Computed values

With PBEsol + dilute-defect thermodynamics, we obtain for Al<sub>8</sub>Mo<sub>3</sub> [C2/m, #12] (Mo-rich by 0.2 at.%, β = 101°) (remark: the same calculation in r2SCAN missed its lab check on diffusion in compounds; a lower path may exist) an effective activation energy at 300 °C of diffusion by the Mo vacancy, formation plus migration (along c) of 7.11 eV, an effective activation energy at 300 °C of diffusion by the Al antisite-vacancy pair, formation plus migration (along c) of 11.49 eV, an effective activation energy at 300 °C of diffusion by the Mo antisite-vacancy pair, formation plus migration (along c) of 2.84 eV, an effective activation energy at 300 °C of diffusion by the divacancy, formation plus migration (along c) of 7.52 eV and an effective activation energy at 300 °C of diffusion by the Mo interstitial, formation plus migration (along c) of 4.92 eV.